First-principles data

Compound	Space group	System	Method	Remark	Formation energy [eV atom⁻¹]
ordered In₀.₇₅Ga₀.₂₅Se	#8	2D form, 1 layer thick	LDA	doubtful: it includes the strain energy of another functional's geometry	-0.46
MoNbS₂Se₂	#8	-	HSE06+D3(BJ)	doubtful: it includes the strain energy of another functional's geometry	-0.99
W₂TaS₃Se₃	#8	2D form, 1 layer thick	PET-MAD-S 1.6 (machine-learned potential)	doubtful: it includes the strain energy of another functional's geometry	-0.87
ordered GeSe₀.₇₅Te₀.₂₅	#11	2D form, 1 layer thick	r²SCAN	doubtful: it includes the strain energy of another functional's geometry	-0.09
Ti-Rh compound TiRh₅	#65	-	r2SCAN+D3(BJ)	-	-0.45
SnGe2C4Si	I-4	-	r²SCAN	-	0.29
Pd-Al compound Pd₂Al	#139	-	r²SCAN	-	-0.81
Zr3S2Se4	R3	-	SOGGA11	doubtful: it includes the strain energy of another functional's geometry	-1.44